[PBE] Ca2Ta2O7 (Fd-3m): lowest zone-centre optic mode frequency (negative when imaginary) = 50.82 cm-1, average ε∞ = 4.901, orientationally averaged refractive index in the long-wavelength limit = 2.214, optical birefringence (extraordinary minus ordinary) = 0.000
[PBEsol] orthorhombic CSi7 (Amm2), at p = 1.5 GPa: DOS within ~0.2 eV of EF = 0.117 states/eV per atom